First-principles data

| Formula | Symmetry | System | Theory | Remark | Result |
|---|---|---|---|---|---|
| reactant-side complex (gas-phase ligand exchange, Nb(CH3)3Cl2 + SiH2Cl2 → Nb(CH3)2Cl3 + SiH2ClCH3) | - | multiplicity: singlet | ωB97X-D3(BJ) | - | d(Si–C) for the bond formed by the reaction 4.15 Å; Mayer bond order (MBO) of the Si–C bond created during the reaction 0.00 |
| tetragonal rutile SnO2 | - | tin-site aluminum, -1 charge state, excluding phonon scattering by free carriers, isotropic average | HSE06 (partly with r2SCAN force constants) + T-matrix and Boltzmann transport | the same calculation in r2SCAN missed its lab check on dopants that give free carriers; the defect's scattering is probably a little low | defect concentration nd that lowers κL by 10% at 300 K 4.9e+19 cm⁻³; defect concentration nd that lowers κL by 50% at 300 K 6.9e+20 cm⁻³ |
| reaction C5H6* → C5H5* + H* on the Rh(111) surface | - | - | r2SCAN+rVV10//rev-vdW-DF2 | the same calculation in rev-vdW-DF2 missed its lab check; the slab's lower magnetic state isn't used | activation energy from the adsorbed reactant 0.23 eV; energy of the activated complex relative to the reactant in the gas phase -2.43 eV |
| B3 AlAs | - | aluminum-site phosphorus, charge state +2, free-carrier scattering neglected, defect concentration 1 × 10²⁰ cm⁻³ | HSE06 (partly with r2SCAN force constants) + T-matrix and Boltzmann transport | the same calculation in r2SCAN missed its lab check on dopants that give free carriers; the defect's scattering is probably a little low | average rate of phonon scattering by defects at 0.5 THz from bond-stiffness changes alone 0.0029 ns⁻¹; average rate of phonon scattering by defects at 1 THz from bond-stiffness changes alone 0.074 ns⁻¹; average rate of phonon scattering by defects at 1.5 THz from bond-stiffness changes alone 0.53 ns⁻¹; average rate of phonon scattering by defects at 2 THz from bond-stiffness changes alone 4.0 ns⁻¹; average rate of phonon scattering by defects at 3 THz from bond-stiffness changes alone 48 ns⁻¹; average rate of phonon scattering by defects at 4 THz from bond-stiffness changes alone 30 ns⁻¹ |
| a-InGaZnO4 cooled at a rate of 3 × 10¹² K/s | - | Ga atom (with a share of the trapped electrons; neighbours O at 1.88 and 1.88 Å; nearest metal Zn at 2.49 Å; 1.68 Å from the defect) at an O vacancy (charge 0; the missing O was bonded to 1 In, 1 Ga and 2 Zn; nearest metals Ga at 1.7 Å, Zn at 1.7 Å, In at 2.6 Å, Zn at 2.8 Å and Ga at 3.7 Å) | LAK ΔSCF on r2SCAN geometries | not checked against measurements; a learned potential made the glass | Ga 2p binding energy relative to the average for gallium in the defect-free film 0.05 eV |
| BN | F-43m, No. 216 | vacancy on the nitrogen sublattice, charge +3, atom: B with 3 N at 1.46 Å, 1.9 Å from the defect | r2SCAN ΔSCF | such values missed their lab check, which had only other elements; less sure, as charge may have moved towards the hole | ΔBE(B 1s) vs. defect-free bulk 2.35 eV; screening contribution to the B 1s binding-energy shift with respect to the pristine crystal -0.25 eV |
| adsorbate-free Cu(111) | - | one impact of a neutral 25 eV Ar atom, normal incidence, impact parameters 0.71 and 1.90 Å to two top-layer Cu atoms, slab at 0 K, depth measured from the topmost host atom, positive inward | r2SCAN molecular dynamics | one trajectory, not a mean | projectile depth at 1.2 fs -3.92 Å; projectile depth at 7.1 fs -3.27 Å; projectile depth at 13 fs -2.62 Å; projectile depth at 19 fs -1.97 Å; projectile depth at 25.4 fs -1.33 Å; projectile depth at 28.6 fs -1.10 Å |
| the reaction RuOF4(g) + 3 H2(g) → Ru(s) + H2O(g) + 4 HF(g) | - | - | optB88-vdW//rev-vdW-DF2 | this method missed its lab check, putting depositions too far uphill | reaction energy from total electronic energies -4.37 eV; reaction free energy ΔG(T = 200 °C, pi = 1 bar for each gas) -4.78 eV; reaction free energy ΔG(T = 300 °C, pi = 1 bar for each gas) -4.96 eV; reaction free energy ΔG(T = 400 °C, pi = 1 bar for each gas) -5.13 eV |